Simulation summary

ZrTa4C5 (C2/m, monoclinic), molybdenum dopant on a tantalum site (site 2 of 2), sublattice concentration 1/12 by r2SCAN meta-GGA => mean density of states in a window of roughly ±0.4 eV centred on EF 0.266 states/eV per atom
C15 CaPt2 (Fd-3m) by r2SCAN+rVV10 => mean density of states in a window of roughly ±0.4 eV centred on EF 0.570 states/eV per atom
Pt2S2SeTe (P3m1, trigonal), neutral selenium-on-tellurium antisite defect, 24-atom supercell by r2SCAN+rVV10 => mean density of states in a window of roughly ±0.4 eV centred on EF 0.200 states/eV per atom
Ba5Ge3 (P4/ncc, tetragonal), neutral interstitial germanium, 32-atom supercell by DFT (PBEsol) => mean density of states in a window of roughly ±0.4 eV centred on EF 0.646 states/eV per atom
Si7C (P-43m), neutral C-on-Si antisite (next to 4 Si), 32-atom cell by DFT (PBE) => mean density of states in a window of roughly ±0.4 eV centred on EF 0.086 states/eV per atom
Hf4CN3 (Pm-3m, cubic), neutral hafnium-site vacancy (next to 6 N), 32-atom supercell by r2SCAN meta-GGA => mean density of states in a window of roughly ±0.4 eV centred on EF 0.207 states/eV per atom
PtPdTe2Se2 (Pm, monoclinic), iodine dopant on a tellurium site (next to 2 Pd and 1 Pt), sublattice concentration 1/8 by DFT (PBE) => mean density of states in a window of roughly ±0.4 eV centred on EF 0.399 states/eV per atom
WVS3Se (P3m1, trigonal), chlorine dopant on a selenium site, with 25% chlorine by r2SCAN+rVV10 => mean density of states in a window of roughly ±0.4 eV centred on EF 0.306 states/eV per atom
AlB2-type hafnium diboride by r2SCAN meta-GGA => mean density of states in a window of roughly ±0.4 eV centred on EF 0.090 states/eV per atom
HfZr2Ta3N6 (P-62m, hexagonal) by DFT (PBE) => mean density of states in a window of roughly ±0.4 eV centred on EF 0.358 states/eV per atom, VRH shear modulus G 166.6 GPa, VRH-averaged elastic modulus E 419.2 GPa, highest zone-center phonon frequency of the computed cell 644.5 1/cm, excess enthalpy over a mechanical mixture of P-6m2 ZrTaN2 and P-6m2 HfTaN2 -0.109 meV per atom
NaAgSc2Se4 (P4/mmm) by r2SCAN meta-GGA => mean density of states in a window of roughly ±0.4 eV centred on EF 0.220 states/eV per atom
SnPtS2Te2 (P2/m) by r2SCAN+rVV10 => mean density of states in a window of roughly ±0.4 eV centred on EF 0.236 states/eV per atom
Ga2AsSb (R3m), neutral Sb vacancy (site 1 of 2), 32-atom cell by DFT (PBEsol) => mean density of states in a window of roughly ±0.4 eV centred on EF 0.140 states/eV per atom
LaIrSi3 (I4mm, tetragonal), neutral interstitial oxygen, 25-atom supercell by r2SCAN meta-GGA => mean density of states in a window of roughly ±0.4 eV centred on EF 0.278 states/eV per atom
Hf3VN4 (Cmmm, orthorhombic), boron dopant on a nitrogen site (next to 5 Hf and 1 V), sublattice concentration 1/16 by DFT (PBEsol) (remark: doubtful) => mean density of states in a window of roughly ±0.4 eV centred on EF 0.378 states/eV per atom, total spin magnetic moment of the cell 2.499 μB, largest on-site spin moment 1.119 μB
HfTa2NbC4 (C2/m, monoclinic) by r2SCAN+SOC => mean density of states in a window of roughly ±0.4 eV centred on EF 0.291 states/eV per atom
Li4RhH4 (I4/m, tetragonal), nickel dopant on a rhodium site, sublattice concentration 1/4 by DFT (PBEsol) => mean density of states in a window of roughly ±0.4 eV centred on EF 0.143 states/eV per atom
ZrCuSiAs (P4/nmm, tetragonal), neutral arsenic-site vacancy, 32-atom supercell by optB86b-vdW => mean density of states in a window of roughly ±0.4 eV centred on EF 0.236 states/eV per atom
ZrCo2 (Fd-3m), Hf substituting for Zr, 12.5% Hf by RPBE => mean density of states in a window of roughly ±0.4 eV centred on EF 1.246 states/eV per atom
SnGe7 (Pmm2), As substituting for Sn, 1 in 4 by DFT (PBE) (remark: doubtful) => mean density of states in a window of roughly ±0.4 eV centred on EF 0.127 states/eV per atom
Hf3InN4 (Pm-3m, cubic), zirconium dopant on a hafnium site, sublattice concentration 1/24 by DFT (PBEsol) (remark: doubtful) => mean density of states in a window of roughly ±0.4 eV centred on EF 0.350 states/eV per atom
SrHfNi2Sb2 (R3m, rhombohedral), neutral strontium-site vacancy, 24-atom supercell by DFT (PBEsol) => mean density of states in a window of roughly ±0.4 eV centred on EF 0.258 states/eV per atom
Pt3PdGe2Si2 (Pm, monoclinic), gallium dopant on a germanium site (site 2 of 2), with 25% gallium by r2SCAN meta-GGA => mean density of states in a window of roughly ±0.4 eV centred on EF 0.228 states/eV per atom
titanium (Cmcm, orthorhombic) by DFT-LDA => mean density of states in a window of roughly ±0.4 eV centred on EF 1.283 states/eV per atom
Ta4C3 (R3m, rhombohedral), neutral carbon-site vacancy (site 1 of 3), 28-atom supercell by r2SCAN meta-GGA => mean density of states in a window of roughly ±0.4 eV centred on EF 0.369 states/eV per atom
Ti3WSi8 (C2), neutral Ti vacancy (site 2 of 2), 36-atom cell by DFT (PBEsol) => mean density of states in a window of roughly ±0.4 eV centred on EF 0.350 states/eV per atom
CaNiH3 (Pm-3m, cubic), strontium dopant on a calcium site, sublattice concentration 1/8 by r2SCAN meta-GGA (remark: doubtful) => mean density of states in a window of roughly ±0.4 eV centred on EF 0.191 states/eV per atom
CrHf2CN2 (P3m1), Pb substituting for Hf (next to 3 C and 3 N), 12.5% Pb by AM05 => mean density of states in a window of roughly ±0.4 eV centred on EF 0.319 states/eV per atom, degree of spin polarisation around EF 4.64 %, total spin magnetic moment of the cell 9.024 μB, largest on-site spin moment 2.292 μB
SrZn13 (Fm-3c, cubic), magnesium dopant on a zinc site (12-fold site), sublattice concentration 1/26 by DFT (PBE) => mean density of states in a window of roughly ±0.4 eV centred on EF 0.162 states/eV per atom
NbMoSe2Te2 (P-6m2, hexagonal) by revPBE+D3(BJ)-ATM (remark: doubtful) => mean density of states in a window of roughly ±0.4 eV centred on EF 0.470 states/eV per atom
Pd2PtCo3O6 (C2/m, monoclinic) by WC => mean density of states in a window of roughly ±0.4 eV centred on EF 0.241 states/eV per atom
LiBeIrCu (F-43m, cubic), platinum dopant on a copper site, sublattice concentration 1/8 by DFT (PBEsol) => mean density of states in a window of roughly ±0.4 eV centred on EF 0.295 states/eV per atom